compound & space group & system & functional & remark & result \\
\hline
La₅AuSe₈ & I4̄, no. 82 & - & r²SCAN+rVV10 & - & field gradient Vzz (Au) 16.7 ×10²¹ V/m²; field gradient's asymmetry (Au) 0.00; quadrupole coupling size (Au) 221 MHz; highest NQR line (Au) 110 MHz \\
Y₂MoO₃(SeO₃)₃ & P1̄, no. 2 & interstitial yttrium (Yᵢ), in the growth limit that most favours this defect & r²SCAN with HSE06 band edges & - & formation energy with Fermi level at valence band top (charge +2) 0.54 eV \\
Co₂RhIr₂ & P3̄m1, no. 164 & 193Ir Mössbauer resonance & r2SCAN & - & quadrupole splitting (Ir) 0.58 mm/s; field gradient Vzz (Ir) 3.76 ×10²¹ V/m²; field gradient's asymmetry (Ir) 0.00 \\
Li4Am(BO3)2 & P42/mnm & - & r²SCAN shifted to the HSE06 gap & - & refractive index at long wavelengths 2.87; refractive index at 589 nm 1.37 \\
SrY₂Si₃O₁₀ & P2₁/m, no. 11 & neutral yttrium monovacancy (VY), Y-rich & r2SCAN & - & formation energy 15.09 eV \\
YPtZn2Ga & Imm2 & - & r2SCAN & - & field gradient Vzz (Pt) -16.8 ×10²¹ V/m²; field gradient's asymmetry (Pt) 0.48 \\
perovskite strontium hafnium sulfide & Pnma, no. 62 & interstitial hafnium (Hfᵢ) & DD-RSH-CAM & further charges may be stable & transition level above valence band (+4/+3) 1.99 eV; transition level below conduction band (+4/+3) 0.60 eV; transition level above valence band (+3/+2) 2.20 eV; transition level below conduction band (+3/+2) 0.38 eV; transition level above valence band (+2/+1) 2.41 eV; transition level below conduction band (+2/+1) 0.18 eV \\
ordered Ba₀.₅Sr₁.₅Si & Pmc2₁, no. 26 & - & r²SCAN + SOC & The undoped crystal's own electrons and holes change the coefficient by 10 μV/K or more up to 10¹⁹ per cm³ at 600 K and up to 10²⁰ at 900 K, and the second set's often at heavier doping and lower temperature too. Those values, of which some even have their sign reversed, hang on the gap, and on giving electrons and holes the same relaxation time. r2SCAN usually makes a gap too narrow. HSE06 gives these bands a gap of 0.56 eV & undoped Seebeck coefficient (a, 300 K) -19 μV/K \\
HfMn₆Ge₆ & P6/mmm, no. 191 & - & r²SCAN + SOC & - & magnetic anisotropy constant -0.28 MJ/m³; magnetic anisotropy energy -0.053 meV per magnetic atom \\
Sr₂Pd₃AuGe₄ & P4̄m2, no. 115 & - & r2SCAN & - & quadrupole coupling size (Au) 96.2 MHz; highest NQR line (Au) 48.1 MHz \\
C₃₂H₃₆N₂O₄S₂ & P1̄, no. 2 & - & r²SCAN+rVV10 shifted to the HSE06 gap & - & Abbe number 4.6 \\
Y₃AuGa₃ & C2/m, no. 12 & - & r2SCAN & - & field gradient Vzz (Au) 21.9 ×10²¹ V/m²; field gradient's asymmetry (Au) 0.20; quadrupole coupling size (Au) 289 MHz; highest NQR line (Au) 146 MHz \\
ScTaFe₂ & P4/mmm, no. 123 & - & r²SCAN + SOC & - & orbital moments (spins along c, Fe) 0.020 μB; orbital moments (spins along a, Fe) 0.017 μB \\
CaHfIr₂ & P4/mmm, no. 123 & 193Ir Mössbauer resonance & r2SCAN & - & quadrupole splitting (Ir) 1.64 mm/s; field gradient Vzz (Ir) 10.6 ×10²¹ V/m²; field gradient's asymmetry (Ir) 0.00 \\
Ba₈RhN₂ & C2/m, no. 12 & - & r²SCAN+rVV10 & - & field gradient Vzz (Rh) -2.82 ×10²¹ V/m²; field gradient's asymmetry (Rh) 0.38; field gradient Vzz (N) -0.82 ×10²¹ V/m²; field gradient's asymmetry (N) 0.73; quadrupole coupling size (N) 0.405 MHz; highest NQR line (N) 0.378 MHz \\
Sr2TbPaP4 & P2/m & - & r²SCAN+rVV10 & 4f levels left out & formation energy with spin-orbit coupling -1.552 eV/atom \\
AlAs₀.₂₅P₀.₃₁₂₅Sb₀.₄₃₇₅/InP heterojunction, pseudomorphic on InP(001) & - & - & HSE06 + SOC & the electron barrier from the first layer into the second and hole barrier from the first layer into the second missed their lab checks & electron barrier from the first layer into the second -0.445 eV \\
Zn₃BeS₄ & I4̄2m, no. 121 & interstitial zinc (Znᵢ) & r²SCAN with HSE06 band edges & further charges may be stable & transition level above valence band (+2/0) 2.82 eV; transition level below conduction band (+2/0) 1.18 eV \\
NH4Al(CO3)(OH)2 & Pnma & electrons & r²SCAN + SOC & - & highest power factor over relaxation time (300 K) 3.7 ×10¹⁰ W/(m K² s) \\
Cs₂PrNpO₆ & Fm3̄m, no. 225 & - & r2SCAN & 4f levels left out & formation energy with spin-orbit coupling -2.793 eV/atom \\
TiCrGe & P6̄2m, no. 189 & - & r²SCAN + SOC & - & orbital moments (spins along c, Cr) -0.011 μB; orbital moments (spins along a, Ti) -0.012 μB; orbital moments (spins along a, Cr) -0.012 μB \\
Ca11Si4O18S & I4/mmm & holes & HSE06 + SOC & The holes are so heavy that they may hop rather than move in bands, which the calculation assumes & Seebeck coefficient at 900 K (doping 1e+18 per cm³) 834 μV/K; Seebeck coefficient at 900 K (doping 1e+19 per cm³) 635 μV/K; Seebeck coefficient at 900 K (doping 1e+20 per cm³) 437 μV/K; Seebeck coefficient at 900 K (doping 1e+21 per cm³) 240 μV/K \\
La3BiO3 & C2/m & - & r²SCAN + SOC & The undoped crystal's own electrons and holes change the coefficient by 10 μV/K or more up to 10¹⁸ per cm³ at 600 K and up to 10¹⁹ at 900 K, and the second set's often at heavier doping and lower temperature too. Those values hang on the gap, and on giving electrons and holes the same relaxation time. r2SCAN usually makes a gap too narrow & undoped Seebeck coefficient with scattering by density of states (300 K) 1039 μV/K \\
Ti10CoSnSb4 & I422 & - & r²SCAN + SOC & - & magnetic anisotropy constant -0.15 MJ/m³; magnetic anisotropy energy -0.27 meV per magnetic atom \\
Cu₂IrS₄ & Imma, no. 74 & - & r2SCAN & - & field gradient Vzz (Ir) -14.3 ×10²¹ V/m²; field gradient's asymmetry (Ir) 0.69; quadrupole coupling size (Ir) 281 MHz; highest NQR line (Ir) 151 MHz \\
scheelite lutetium niobate & I4₁/a, no. 88 & tungsten-for-niobium substitution (WNb), in the growth limit that most favours this defect & r²SCAN with HSE06 band edges & further charges may be stable & formation energy with Fermi level at valence band top (charge +1) -3.51 eV; formation energy with Fermi level at valence band top (charge 0) 0.57 eV \\
Ba3ZnNb2O9 & P-3m1 & Nb vacancy, in the growth that favours it most & r²SCAN with HSE06 band edges & - & formation energy with Fermi level at valence band top (charge -5) 14.67 eV \\
chalcopyrite copper indium telluride & - & tin-for-indium substitution (SnIn) & DD-RSH-CAM & - & transition level above valence band (+1/0) 0.87 eV; transition level below conduction band (+1/0) 0.48 eV; transition level above valence band (0/-1) 1.19 eV; transition level below conduction band (0/-1) 0.15 eV \\
Y₃Pd₂₀P₆ & Fm3̄m, no. 225 & - & r2SCAN & - & lowest plasmon 16.53 eV \\
BaGdFe2O5 & Pmma & - & r2SCAN & - & Neel temperature 341 K; magnon bandwidth 79 meV \\
Ba₄Ti₃O₁₀ & Fmm2, no. 42 & potassium-for-barium substitution (KBa), 8c site at fractional coordinates (0, 0.2, 0.0), growth optimized for forming this defect & r²SCAN with HSE06 band edges & - & formation energy with Fermi level in mid gap 0.03 eV \\
pyrochlore yttrium dititanate & Fd3̄m, no. 227 & - & r2SCAN & - & electron polaron mass 2.3 m_e \\